First-principles data

Calculations on Sr₃SnRuO₇ [I4mm] with r2SCAN meta-GGA yield a field gradient Vzz (Sn) of 2.45 ×10²¹ V/m², a field gradient's asymmetry (Sn) of 0.00, a field gradient Vzz (Ru) of -4.67 ×10²¹ V/m², a field gradient's asymmetry (Ru) of 0.00, a quadrupole coupling size (Ru) of 51.9 MHz and a highest NQR line (Ru) of 15.6 MHz.

Calculations on K₂Bi(CO₃)(PO₄) [P2₁/m] with r2SCAN meta-GGA yield an energy above hull of 10 meV/atom, a cohesive energy of 4.91 eV/atom, a density of 3.57 g/cm³ and a formation energy with spin-orbit coupling of -1.967 eV/atom.

Calculations on Y₃GeOS [P2₁/m] with r2SCAN meta-GGA yield an electrons per atom (filled shells, O 2p) of 4.9, a band centre from the Fermi level (filled shells, O 2p) of -5.53 eV, an electrons per atom (filled shells, S 3p) of 4.7 and a band centre from the Fermi level (filled shells, S 3p) of -4.94 eV.

With r2SCAN meta-GGA, we obtain for Na₂CoMn₂S₆ [C2/m] a quadrupole coupling size (Co) of 7.85 MHz, a highest NQR line (Co) of 1.53 MHz, a field gradient Vzz (Mn) of 0.89 ×10²¹ V/m², a field gradient's asymmetry (Mn) of 0.57, a quadrupole coupling size (Mn) of 7.13 MHz and a highest NQR line (Mn) of 2.02 MHz.